At the MACE-MPA-0 (machine-learned potential) level, Mg3Si2GeN3P3 in P31m, #157 shows a Voigt–Reuss–Hill shear modulus of 41.46 GPa, a polycrystalline Young's modulus (Hill) of 109.1 GPa, a frequency of the highest optical mode at Γ in the computed cell of 816.2 1/cm, a Poisson's ratio from the Hill-averaged bulk and shear moduli of 0.315, a polycrystalline longitudinal elastic wave velocity v_l of 7.222 km/s and an isotropic aggregate V_S of 3.750 km/s. According to PET-MAD-S 1.6 (machine-learned potential), Mg2Cd2HgS5 in R3m, #160 has a Voigt–Reuss–Hill shear modulus of 16.50 GPa, a polycrystalline Young's modulus (Hill) of 45.21 GPa, an elastic tensor component C11 of 84.94 GPa, an elastic tensor component C12 of 46.65 GPa, an elastic tensor component C13 of 41.27 GPa and an elastic tensor component C33 of 94.26 GPa. According to GFN1-xTB (tight binding), GaAlAsP in I212121, #24 has a Voigt–Reuss–Hill shear modulus of 33.93 GPa, a polycrystalline Young's modulus (Hill) of 86.80 GPa, a mixing enthalpy with respect to P-4m2 GaAlAs2 and P-4m2 GaAlP2 of -26.94 meV atom⁻¹, a Poisson's ratio from the Hill-averaged bulk and shear moduli of 0.279, an empirical Vickers hardness estimate of 5.124 GPa and a polycrystalline longitudinal elastic wave velocity v_l of 5.405 km/s. At the PET-OMat-S+D3(BJ) (machine-learned potential) level, InGaSSe in R3m shows a Voigt–Reuss–Hill shear modulus of 16.65 GPa, a polycrystalline Young's modulus (Hill) of 41.99 GPa, an elastic tensor component C11 of 81.71 GPa, an elastic tensor component C12 of 22.57 GPa, an elastic tensor component C13 of 10.21 GPa and an elastic tensor component C33 of 37.50 GPa. According to MACE-MPA-0 (machine-learned potential), TaZr3Si4 in Pm, #6 has a Voigt–Reuss–Hill shear modulus of 105.4 GPa, a polycrystalline Young's modulus (Hill) of 259.6 GPa, a frequency of the highest optical mode at Γ in the computed cell of 381.0 1/cm, a Poisson's ratio from the Hill-averaged bulk and shear moduli of 0.231, a polycrystalline longitudinal elastic wave velocity v_l of 6.598 km/s and an isotropic aggregate V_S of 3.901 km/s. At the PBE level, Cd2Zn2SiGeS8 in C2/m, #12 shows a Voigt–Reuss–Hill shear modulus of 23.47 GPa, a polycrystalline Young's modulus (Hill) of 63.36 GPa, a frequency of the highest optical mode at Γ in the computed cell of 393.3 1/cm, a mixing enthalpy with respect to Imma CdZnGeS4 and Imma CdZnSiS4 of 0.160 meV atom⁻¹, a Poisson's ratio from the Hill-averaged bulk and shear moduli of 0.350 and a polycrystalline longitudinal elastic wave velocity v_l of 4.948 km/s. At the SevenNet-0 (machine-learned potential) level, Ti3CN2 in P-3m1, #164 shows a Voigt–Reuss–Hill shear modulus of 154.4 GPa, a polycrystalline Young's modulus (Hill) of 394.1 GPa, an elastic tensor component C11 of 488.2 GPa, an elastic tensor component C12 of 179.5 GPa, an elastic tensor component C13 of 211.9 GPa and an elastic tensor component C33 of 456.0 GPa. At the EAM (force field) level, Fe3Cu in Pm-3m shows a Voigt–Reuss–Hill shear modulus of 32.88 GPa, a polycrystalline Young's modulus (Hill) of 89.80 GPa, a frequency of the highest optical mode at Γ in the computed cell of 264.8 1/cm, a mixing enthalpy (reference states: Fe and Cu, both in space group Fm-3m) of 6.666 meV atom⁻¹, a Poisson's ratio from the Hill-averaged bulk and shear moduli of 0.366 and a polycrystalline longitudinal elastic wave velocity v_l of 4.407 km/s. At the SevenNet-0+D3(BJ) (machine-learned potential) level, KRbNiO2 in Cmcm, #63 shows a Voigt–Reuss–Hill shear modulus of 13.66 GPa, a polycrystalline Young's modulus (Hill) of 35.41 GPa, a frequency of the highest optical mode at Γ in the computed cell of 831.7 1/cm, a mixing enthalpy with respect to I4/mmm Rb2NiO2 and I4/mmm K2NiO2 of 5.280 meV atom⁻¹, a Poisson's ratio from the Hill-averaged bulk and shear moduli of 0.297 and a polycrystalline longitudinal elastic wave velocity v_l of 3.735 km/s. According to PET-OMAD-S (machine-learned potential), HfZrRu2Sb2 in R3m, #160 has a Voigt–Reuss–Hill shear modulus of 25.94 GPa, a polycrystalline Young's modulus (Hill) of 73.19 GPa, an elastic tensor component C11 of 172.4 GPa, an elastic tensor component C12 of 117.5 GPa, an elastic tensor component C13 of 120.9 GPa and an elastic tensor component C33 of 167.1 GPa. According to PET-OMAD-S (machine-learned potential), HgTeWO6 in P-421m, #113 has a Voigt–Reuss–Hill shear modulus of 20.05 GPa, a polycrystalline Young's modulus (Hill) of 53.88 GPa, an elastic tensor component C11 of 121.0 GPa, an elastic tensor component C12 of 65.04 GPa, an elastic tensor component C13 of 27.95 GPa and an elastic tensor component C33 of 69.46 GPa. According to PBE, BaSrHfTiO6 in Pmm2, #25 has a Voigt–Reuss–Hill shear modulus of 82.15 GPa, a polycrystalline Young's modulus (Hill) of 204.8 GPa, a frequency of the highest optical mode at Γ in the computed cell of 758.7 1/cm, a Poisson's ratio from the Hill-averaged bulk and shear moduli of 0.246, a polycrystalline longitudinal elastic wave velocity v_l of 6.077 km/s and an isotropic aggregate V_S of 3.526 km/s.